Calculated properties

| crystal | system | functional | remark | ionic polarization P$_{ion}$ (nominal charges) [μC/cm2] |
|---|---|---|---|---|
| TiO$_2$ in the rutile structure with Sc on 2 of the Ti sites and 1 O site left vacant in 8 formula units | (101) film strained to lattice-match SnO$_2$, minimum-energy configuration among those sampled, P1 space group, ideal rutile coordinate system | LDA | not checked against measurements; the film keeps a shear from its dopants' order; undoped rutile TiO2 comes out much too soft; includes local shifts around the defects | 7.4 |
| BaTiO$_3$ in its perovskite form | coherent epitaxial (001) film on LaNiO$_3$ substrate, space group P4mm, axes a$_{pc}$ ≤ b$_{pc}$ | LDA | not checked against measurements; the cell is polar, so this may be a frozen ferroelectric's response | 46.4 |
| rutile TiO2 with 1 In for Ti and 1 F for O in 16 formula units | lowest arrangement found, stress-free, space group Cm, the ideal rutile cell's axes a ≤ b | GGA-PBEsol | not checked against measurements; functionals disagree on how polar it is; the cell is polar, so this may be a frozen ferroelectric's response; undoped rutile TiO2 comes out much too soft; includes local shifts around the defects | 10.2 |
| rutile TiO$_2$ with 1 Ti replaced by Dy and 1 interstitial hydrogen in a supercell of 16 formula units | most stable of the configurations tested, unstressed P1 structure, axes as in ideal rutile with a ≤ b | GGA-PBEsol | not checked against measurements; the rutile cell can't hold a distortion that may lower it; the cell is polar, so this may be a frozen ferroelectric's response; undoped rutile TiO2 comes out much too soft; includes local shifts around the defects | 10.1 |